Compound; Space group; Theory; Result
BaSnRuO6; P-31c; DFT (r2SCAN); electron effective mass 7.90 m_e
triclinic KLi2OsBr8; P-1; r2SCAN+rVV10; "nearest neighbours (Li–Br) 2.43 Å; nearest neighbours (Os–Br) 2.46 Å; nearest neighbours (K–Br) 3.23 Å"
RbRhIrSb2; I-4m2; r2SCAN+rVV10; states at Fermi level with spin-orbit coupling 0.30 per eV per atom
tetragonal Yb2SnGe2; P4/mbm; DFT (r2SCAN); "colour CIELAB (L*) 80; colour CIELAB (a*) -4; colour CIELAB (b*) 4; colour CIELAB (C*) 6"
Fr3LaSb2O6; P-3m1; hybrid DFT (HSE06); "computed least direct gap 4.06 eV; computed band gap with spin-orbit coupling 3.98 eV; computed least direct gap with spin-orbit coupling 4.01 eV"
tetragonal SrGaN; P4/nmm; DFT (r2SCAN); "plasma frequency 3.41 eV; rms Fermi velocity 6.97 ×10⁵ m/s; resistivity times mean free path 31.2 ×10⁻¹⁶ Ω m²; lowest plasma frequency 1.98 eV; highest plasma frequency 3.94 eV; resistivity times mean free path along best axis 24.8 ×10⁻¹⁶ Ω m²"
monoclinic Cs3Rb2KF6; C2/m; DFT (r2SCAN); "electron density of states mass 0.45 m_e; effective density of conduction states at 300 K 7.6e+18 per cm³; distance to the next conduction band 1.22 eV; hole mass 5.2 m_e; hole density of states mass 15 m_e; effective density of valence states at 300 K 1.4e+21 per cm³"
hexagonal BaCo2Ga3Al6; P6/mmm; DFT (r2SCAN); "unscreened plasma energy of free electrons 3.34 eV; least unscreened plasma energy over polarisations 2.81 eV; lowest plasmon 13.43 eV; plasmonic quality −ε1/ε2 at 633 nm 0.02; sunlight absorbed by an opaque piece 44 %; daylight through a 10 nm film 19 %"
monoclinic ordered Ta0.4Nb0.6; C2/m; DFT (r2SCAN); "plasma frequency 6.56 eV; rms Fermi velocity 4.82 ×10⁵ m/s; resistivity times mean free path 6.01 ×10⁻¹⁶ Ω m²; lowest plasma frequency 6.28 eV; highest plasma frequency 6.85 eV; resistivity times mean free path along best axis 5.70 ×10⁻¹⁶ Ω m²"
rhombohedral Cs2KPu3O12; R-3m; r2SCAN+U; "sizes of spin moments (with spin-orbit coupling, Pu) 1.00 μB; net spin moment (with spin-orbit coupling) 0.97 μB per formula unit"
rhombohedral HgGa4Sb4Te; R3m; r2SCAN+rVV10; "shear modulus 29.1 GPa; Young's modulus 73.7 GPa; Poisson ratio 0.27; density 6.15 g/cm³; hydrostatic bulk modulus 52.9 GPa; universal anisotropy index 0.53"
triclinic C11H11BF2O3S; P-1; r2SCAN+rVV10; electron effective mass 4.30 m_e
trigonal RbAsP2O8; P-3; DFT (r2SCAN); "electron mass (in the ab plane) 1.3 m_e; electron mass (along c) 1.9 m_e"
triclinic ZnVF6; P-1; r2SCAN+U; mean spins with what they induce (V) 1 μB
tetragonal LaOs2Si2; I4/mmm; DFT (r2SCAN); bulk modulus 139 GPa
trigonal Ba4PtTi3O12; P3m1; r2SCAN + spin-orbit coupling; "valence spin splitting 0.00 meV; conduction spin splitting 0.00 meV"
tetragonal Ga3Sn; I4/mmm; DFT (r2SCAN); "nearest neighbours (Ga–Ga) 2.90 Å; nearest neighbours (Ga–Sn) 2.90 Å"
monoclinic C3H5BrCuN3S; P21/c; r2SCAN+rVV10; hole mass (normal to the bc plane) 41 m_e
triclinic Ti11O18; P1; r2SCAN+U; "electron mass (at 17° from the normal to the ac plane) 2.6 m_e; electron mass (at 8° from the normal to the bc plane) 3.3 m_e; electron mass (at 7° from c) 3.9 m_e"
TlBaUSe4; I4mm; r2SCAN+rVV10; sizes of spin moments (with spin-orbit coupling, U) 1.16 μB
cubic Sr12Bi4PN3; Im-3m; r2SCAN+rVV10; "bulk over shear modulus 1.24; longitudinal sound speed 4.14 km/s; transverse sound speed 2.58 km/s; mean sound speed 2.84 km/s; Debye temperature 271 K; minimum lattice thermal conductivity 0.53 W/(m K)"
orthorhombic La3Tl5; Cmcm; DFT (r2SCAN); "interband ε2 (3 eV) 12; interband ε2 (5 eV) 6.1"
Fe3(HPO4)4·4H2O; P21/c; r2SCAN+U; elastic constant (C46) 0.9 GPa
Sc2Pd5In; Pbam; DFT (r2SCAN); volume 16.5 Å³/atom
orthorhombic La12Ni5Bi; Immm; DFT (r2SCAN); volume 29.3 Å³/atom
C4H12Cl4FeP; P63mc; r2SCAN+rVV10; "shear modulus 4.9 GPa; Young's modulus 12.3 GPa; Poisson ratio 0.26; density 1.64 g/cm³; hydrostatic bulk modulus 8.6 GPa; universal anisotropy index 0.07"
triclinic SrBi7Ti6O24; P1; DFT (r2SCAN); "other spins edge below the valence band top 0.08 eV; other spins edge above the conduction band bottom 2.45 eV"
trigonal CsKRhF6; P312; DFT (r2SCAN); "site moments (Rh) 0.59 μB; site moments (F) 0.04 μB"
tetragonal ordered AuGa0.5Al0.5Se2; I-4; r2SCAN+rVV10; "electrons per atom (filled shells, Se 4p) 4.6; band centre from the valence band top (filled shells, Se 4p) -3.79 eV"
monoclinic Rh5Pd2Pt5; C2/m; DFT (r2SCAN); formation energy 0.00 eV/atom
tetragonal Mo2Fe; I4/mcm; DFT (r2SCAN); "colour CIELAB (L*) 82; colour CIELAB (a*) 1; colour CIELAB (b*) 1; colour CIELAB (C*) 1"
orthorhombic Rb2BO2(OH); Pnma; hybrid DFT (HSE06); computed band gap 4.91 eV